1. CoBaN₃ (C2/m): r²SCAN electron band mass 4.70 m_e
2. C13H11N3O2 (P-1): r2SCAN+rVV10 electron band mass 3.20 m_e
3. MnPaH₆ (R-3m): r²SCAN electron band mass 4.20 m_e
4. C8H9F8N4NiP (C2/c): r2SCAN+rVV10 electron band mass 9.80 m_e
5. ordered Cs₂Rb₀.₅K₀.₅Bi (P-6m2): r2SCAN+rVV10 electron band mass 0.17 m_e
6. ordered NaBr₀.₂₅Cl₀.₇₅ (Pm-3m): r²SCAN electron band mass 0.39 m_e
7. BiDyRb₂Se₄ (P2/m): r2SCAN+rVV10 electron band mass 0.37 m_e
8. K2LiPaS4 (P2/m): r2SCAN+rVV10 electron band mass 11.00 m_e